{"compound": "W", "space_group": "Im-3m", "system": "+1% biaxial strain in the (001) plane", "method": "PET-OMat-S (machine-learned potential)", "elastic strain energy [meV/atom]": 5.244, "avg. in-plane stress (+ = tension) [GPa]": 5.132}
{"compound": "Ge2Sn3SiN8", "space_group": "Pm", "system": "-1.5% biaxial strain in the (100) plane", "method": "r²SCAN", "elastic strain energy [meV/atom]": 5.707, "avg. in-plane stress (+ = tension) [GPa]": -4.027}
{"compound": "MoSe2", "system": "sheet, +3% biaxial strain in its plane", "method": "GFN1-xTB (tight binding)", "elastic strain energy [meV/atom]": 17.31, "mean in-plane 2D stress (positive = tensile) [N/m]": 2.586}
{"compound": "Ba2ZrTiO6", "space_group": "P4/mmm", "system": "+2% biaxial strain in the (100) plane", "method": "PET-MAD-S 1.6 (machine-learned potential)", "elastic strain energy [meV/atom]": 11.09, "avg. in-plane stress (+ = tension) [GPa]": 6.228}